Mn4LiK11O16 (space group I-42m, No. 121) by r²SCAN+U => formation energy from the elements -1.8 eV atom⁻¹
Pt5Hf (space group Cmmm, No. 65) by DFT (r2SCAN) => formation energy from the elements -0.8 eV atom⁻¹